Calculated properties

Q: What does PBEsol give for Hf2Ni4Si4Zr (Immm)?
A: The formation energy is -1.0 eV atom⁻¹.